We ran MACE-MPA-0 (machine-learned potential) on In₄ISe₂S (space group Cm, monoclinic) and found that its energy of formation is -0.4 eV per atom.
When TaVS₅ (space group Pmm2, orthorhombic) is calculated with DFT-PBE, the net moment is 0.1 μB per atom.
We ran PBE+U on Mg₂MnAs₂O₉ (space group I4cm, tetragonal) and found that its volume is 15 Å³ per atom.
When beta′-AgZn (space group Pm3̄m, cubic) is calculated with r²SCAN+D3(BJ)-ATM, the calculated band gap is 0.0 eV. Measurements on AgZn (phase not stated) find a band gap of 0 eV (metallic, no gap).
We ran WC on HfZrCSe (space group R3m, rhombohedral) ((0001) biaxial strain, ε = +2.4%) and found that its energy relative to the unstrained cell is 17.88 meV/atom and its mean in-plane stress, positive in tension is 7.189 GPa.
We ran DFT (LDA) on Sc₂AlP₃ (space group P6̄m2, hexagonal) and found that its volume is 17 Å³ per atom.
When ZrSnS3Se (space group P3m1) (at 3 GPa) is calculated with PBE+D3(BJ), the lattice constant a is 3.626 Å, the lattice constant c is 11.25 Å, the density is 4.993 g/cm³, the mean distance to the nearest neighbour is 2.567 Å, the shortest distance from Se to its first shell of neighbours is 2.670 Å and the longest distance from Se to its first shell of neighbours is 2.670 Å.
We ran DFT-PBEsol on FeO (space group Fm-3m) (started as I4/mmm) and found that its density is 6.222 g/cm³, its mean distance to the nearest neighbour is 2.124 Å, its lattice constant a is 4.249 Å and its shortest distance from Fe to another atom is 2.124 Å. When it is measured, the density is 6 g/cm³ (cubic, 298 K) and a = 4.31 Å (fcc).
When CuAu-ordered Ga₀.₅Al₀.₅As (+3% uniaxial strain parallel to [100]) is calculated with DFT (LDA), the lattice constant c is 5.530 Å, the density is 4.552 g/cm³, the mean distance to the nearest neighbour is 2.434 Å, the shortest distance from As to its first shell of neighbours is 2.434 Å, the longest distance from As to its first shell of neighbours is 2.457 Å and the mean transverse strain is -0.739 %.
We ran AM05 on YGa4N5 (space group Immm) and found that its hole mass (harmonic mean over directions) is 0.293 m_e.
When a freestanding sheet of ordered W₀.₅Mo₀.₅S₂ is calculated with HSE06@PBE, the ionization potential is 6.0 eV.
When CsW₂S₆ (space group Fd3̄m, cubic) is calculated with LAK (remark: doubtful: it includes the strain energy of another functional's geometry), the energy of formation is -0.5 eV per atom.
When WSeTe (space group P6₃mc, hexagonal) (-2.25% (0001) biaxial strain, out-of-plane dimension fixed) is calculated with SevenNet-0+D3(BJ) (machine-learned potential), the energy relative to the unstrained cell is 14.11 meV/atom and the mean in-plane stress, positive in tension is -4.715 GPa.
When FeAlO₃ (space group R32, rhombohedral) (at p = 4 GPa) is calculated with DFT (LDA), the calculated smallest direct gap is 0.871 eV.
We ran MACE-MPA-0 (machine-learned potential) on CoPd₂Ni₃ (space group C2, monoclinic) (under uniaxial strain of -3% in the [001] direction, other dimensions fixed) and found that its energy relative to the unstrained cell is 10.32 meV/atom and its uniaxial stress, positive in tension is -9.025 GPa.
We ran WC on FePt₂Au (space group P4/mmm, tetragonal) (same cell size and shape as FePt₂Ni) and found that its density of states within about 0.2 eV of the Fermi level is 0.939 states/eV per atom, its mean Fermi velocity is 3.452 10⁵ m/s, its spin polarisation near the Fermi level is -58.87 % and its largest spin moment on one atom is 2.976 μB.